Calculated properties

crystal & case & functional & remark & result \\
\hline
gaseous Nb(OMe)3⁻ & doublet, anion of: trimethoxoniobium & ωB97X-D3(BJ) & - & zero-point energy 3.339 eV \\
gaseous SiClBr2⁻ & singlet, anion of: dibromochlorosilyl radical & ωB97X-D3(BJ) & - & zero-point energy 0.093 eV \\
gaseous AsH2Br & name: bromoarsine & ωB97X-D3(BJ) & - & zero-point energy 0.455 eV \\
gaseous CoOCl2 & name: dichlorooxocobalt & ωB97X-D3(BJ) & - & zero-point energy 0.141 eV \\
gaseous cod & name: 1,5-cyclooctadiene & ωB97X-D3(BJ) & - & zero-point energy 4.963 eV \\
gaseous SiCl3(NiPr2)⁻ & doublet, anion of: trichloro(diisopropylamino)silane & ωB97X-D3(BJ) & - & zero-point energy 5.465 eV \\
gaseous V(NEtMe)3⁺ & doublet, rearranged, cation of: tris(ethylmethylamido)vanadium & ωB97X-D3(BJ) & - & zero-point energy 9.116 eV \\
gaseous Cu(OiPr)⁺ & doublet, cation of: isopropoxocopper & ωB97X-D3(BJ) & - & zero-point energy 2.620 eV \\
gaseous SiF(OH)⁺ & doublet, cation of: fluoro(hydroxo)silicon & ωB97X-D3(BJ) & - & zero-point energy 0.447 eV \\
gaseous Hf(SH)4 & name: tetrakis(sulfanyl)hafnium & ωB97X-D3(BJ) & - & zero-point energy 0.961 eV \\
gaseous W(N2) & name: (dinitrogen)tungsten & ωB97X-D3(BJ) & a ground state's spin is unsure & zero-point energy 0.194 eV \\
gaseous InBr3(py)⁻ & doublet, anion of: tribromo(pyridine)indium & ωB97X-D3(BJ) & - & zero-point energy 2.443 eV \\
gaseous SiMe3(OH)⁺ & doublet, cation of: hydroxytrimethylsilane & ωB97X-D3(BJ) & - & zero-point energy 3.341 eV \\
gaseous Ru(O)H2 & name: dihydridooxoruthenium & ωB97X-D3(BJ) & - & zero-point energy 0.453 eV \\
gaseous AlCl2(SH) & name: dichloro(sulfanyl)aluminium & ωB97X-D3(BJ) & - & zero-point energy 0.360 eV; lowest harmonic wavenumber 128 cm-1; highest harmonic wavenumber 2746 cm-1 \\
gaseous NbO(NH2) & name: amidooxoniobium & ωB97X-D3(BJ) & - & zero-point energy 0.745 eV; lowest harmonic wavenumber 208 cm-1; highest harmonic wavenumber 3648 cm-1 \\
gaseous SiMe(NH2)3⁺ & doublet, cation of: triamino(methyl)silane & ωB97X-D3(BJ) & - & zero-point energy 3.139 eV \\
gaseous InCl2(NHtBu)⁺ & doublet, cation of: (tert-butylamido)dichloroindium & ωB97X-D3(BJ) & the ion is at best metastable & zero-point energy 3.796 eV \\
gaseous Y(OH)3⁺ & doublet, cation of: trihydroxoyttrium & ωB97X-D3(BJ) & - & zero-point energy 1.011 eV; lowest harmonic wavenumber 99 cm-1; highest harmonic wavenumber 3948 cm-1 \\
gaseous HfCpCl2⁻ & singlet, anion of: dichloro(cyclopentadienyl)hafnium & ωB97X-D3(BJ) & a ground state's spin is unsure & zero-point energy 2.301 eV \\
gaseous Mo(NMe2)4⁺ & doublet, cation of: tetrakis(dimethylamido)molybdenum & ωB97X-D3(BJ) & - & zero-point energy 9.019 eV \\
gaseous SeO & name: selenium monoxide & ωB97X-D3(BJ) & - & zero-point energy 0.062 eV; harmonic wavenumber 999 cm-1 \\
gaseous SiCl2(OH2)⁺ & doublet, cation of: aquadichlorosilicon & ωB97X-D3(BJ) & - & zero-point energy 0.778 eV; lowest harmonic wavenumber 105 cm-1; highest harmonic wavenumber 3796 cm-1 \\
gaseous Zn(OMe)⁺ & singlet, cation of: methoxozinc & ωB97X-D3(BJ) & the ion is at best metastable & zero-point energy 1.125 eV; lowest harmonic wavenumber 148 cm-1; highest harmonic wavenumber 3164 cm-1 \\